{"formula": "3C-SiC", "sg": "F4̄3m", "case": "Ca_Si, 1 × 10^20 defects per cm^3, each with charge +1 and 3 unpaired electrons, no phonon scattering by free carriers", "xc": "HSE06 (partly with r2SCAN force constants) + T-matrix and Boltzmann transport", "remark": "the same calculation in r2SCAN missed its lab check on dopants that give free carriers; the defect's scattering is probably a little low; leaves out scattering by the defect's spin or reorientation; may not be converged in the phonon mesh; from a small supercell, whose images affect the defect strongly", "κ_lat at 300 K with boundary scattering (L = 20 nm) [W/(m K)]": 29.4, "κ_lat at 300 K with boundary scattering (L = 100 nm) [W/(m K)]": 62.6, "κ_lat at 300 K with boundary scattering (L = 1000 nm) [W/(m K)]": 97.3}